DFT results

With r2SCAN, we obtain for Sc3P2 in Pnma a d_NN(Sc–P) of 2.60 Å.
Calculations on Sr2CeIrO6 in P21/c with r2SCAN yield a d_NN(Ir–O) of 1.98 Å, a d_NN(Ce–O) of 2.20 Å and a d_NN(Sr–O) of 2.56 Å.
Calculations on Cs2NaAsO4 in P21/m with r2SCAN yield a d_NN(As–O) of 1.69 Å, a d_NN(Na–O) of 2.30 Å and a d_NN(Cs–O) of 3.05 Å.
Calculations on LiClO4·3H2O in P63mc with r²SCAN+rVV10 yield a d_NN(H–O) of 0.97 Å, a d_NN(Cl–O) of 1.44 Å and a d_NN(Li–O) of 2.08 Å.